DFT results

Ca2Ni6SnC (space group R-3m), biaxially strained by +2.4% in the (0001) plane, cell otherwise fixed by DFT (PBEsol) → energy relative to the unstrained cell 12.73 meV/atom, mean in-plane stress, positive in tension 5.400 GPa
Gd2C (digadolinium carbide) (space group R-3m), -3% uniaxial deformation along [0001] by MACE-MPA-0 (machine-learned potential) → energy relative to the unstrained cell 3.935 meV/atom, uniaxial stress, positive in tension -1.908 GPa
YbMn2Ge2 (space group I4/mmm), (001) biaxial strain, ε = +0.8% by PET-OMat-S (machine-learned potential) (remark: not the ground state) → energy relative to the unstrained cell 1.279 meV/atom, mean in-plane stress, positive in tension 1.538 GPa
montroydite (mercuric oxide), -2.4% strain along the [010] axis, no transverse cell relaxation by rev-vdW-DF2 (remark: doubtful: two programs disagree under rev-vdW-DF2) → energy relative to the unstrained cell 2.152 meV/atom
Ca6SnSiO2 (space group P4/mmm), +2.4% biaxial strain in the (110) plane, other dimensions held by PBEsol+D3 → energy relative to the unstrained cell 11.52 meV/atom, mean in-plane stress, positive in tension 3.509 GPa
InGaN2 (space group R3m), +1.2% shear strain between [11-20] and [1-100] by r2SCAN meta-GGA → energy relative to the unstrained cell 0.513 meV/atom, shear stress 1.006 GPa
chalcopyrite silver gallium sulfide (space group I-42d), biaxially strained by +1.6% in the (110) plane, cell otherwise fixed by DFT (PBEsol) (remark: doubtful: two programs disagree under PBEsol) → energy relative to the unstrained cell 4.896 meV/atom
Ba4Mg4AsP3O2 (space group Amm2), (010) biaxial strain, ε = -4.5% by DFT (PBEsol) (remark: doubtful: two programs disagree under PBEsol) → energy relative to the unstrained cell 41.63 meV/atom
CdHgSTe (space group P3m1), +1% biaxial strain in the (11-20) plane by DFT (PBEsol) → energy relative to the unstrained cell 1.079 meV/atom, mean in-plane stress, positive in tension 0.672 GPa
CoPtIr2Ge2Si6 (space group Pm), (001) biaxial strain, ε = -3% by MACE-MPA-0 (machine-learned potential) → energy relative to the unstrained cell 13.51 meV/atom, mean in-plane stress, positive in tension -4.658 GPa
Sc2H2FBr3 (space group P3m1), +2.25% shear deformation between [11-20] and [0001] by BEEF-vdW → energy relative to the unstrained cell 0.096 meV/atom, shear stress 0.070 GPa
SnS2 (space group P21/c), -3% biaxial strain in the (100) plane by r2SCAN+D3(BJ) → energy relative to the unstrained cell 7.398 meV/atom, mean in-plane stress, positive in tension -1.468 GPa
Hf2Ti2SnS10 (space group C2/m), (100) biaxial strain, ε = +2.4% by PET-MAD-S 1.6+D3(BJ) (machine-learned potential) → energy relative to the unstrained cell 6.726 meV/atom, mean in-plane stress, positive in tension 2.000 GPa
HfSiO4 (hafnium silicate) (space group I41/amd), +0.5% uniaxial deformation along [001] by DFT (PBEsol) → energy relative to the unstrained cell 0.312 meV/atom, uniaxial stress, positive in tension 1.965 GPa
Zr3O (space group R-3c), (11-20) biaxial strain, ε = +1% by SevenNet-0 (machine-learned potential) → energy relative to the unstrained cell 1.451 meV/atom, mean in-plane stress, positive in tension 1.217 GPa
CoIn3 (space group P42/mnm), +1.5% uniaxial strain along [110] by PET-OMat-S (machine-learned potential) → energy relative to the unstrained cell 1.172 meV/atom, uniaxial stress, positive in tension 1.202 GPa
Ti4CoCu8Al3 (space group P4/mmm), (001) biaxial strain, ε = +1.6% by EAM (force field) (remark: doubtful: it relaxed to a cell whose proportions differ from the given one's by over 8%) → energy relative to the unstrained cell 0.706 meV/atom, mean in-plane stress, positive in tension 0.531 GPa
Mg2Sc2O5 (space group P63/mmc), -1.5% uniaxial deformation along [1-100] by r2SCAN meta-GGA → energy relative to the unstrained cell 1.389 meV/atom, uniaxial stress, positive in tension -2.229 GPa
InGa5B2P8 (space group R3m), -1.6% uniaxial strain along [0001] by PET-OMAD-S (machine-learned potential) → energy relative to the unstrained cell 2.534 meV/atom, uniaxial stress, positive in tension -2.761 GPa
C9H5N (space group P-1), (010) biaxial strain, ε = +3% by r2SCAN+rVV10 → energy relative to the unstrained cell 2.311 meV/atom, mean in-plane stress, positive in tension 1.068 GPa
Ru2RhNi2Ga5 (space group R-3m), -1% uniaxial strain along [0001] by PET-OMat-S (machine-learned potential) → energy relative to the unstrained cell 0.827 meV/atom, uniaxial stress, positive in tension -2.017 GPa
RbKSrCr2O8 (space group R3m), +1.5% biaxial strain in the (0001) plane by DFT (PBEsol) → energy relative to the unstrained cell 1.519 meV/atom, mean in-plane stress, positive in tension 1.039 GPa
Hg3ZnS2Te2 (space group P3m1), (0001) biaxial strain, ε = +1.2% by vdW-DF2 → energy relative to the unstrained cell 2.081 meV/atom, mean in-plane stress, positive in tension 0.791 GPa
In5Ga3Te4Se4 (space group P3m1), biaxially strained by -1.5% in the (0001) plane, cell otherwise fixed by r2SCAN+D3(BJ) → energy relative to the unstrained cell 4.084 meV/atom, mean in-plane stress, positive in tension -1.396 GPa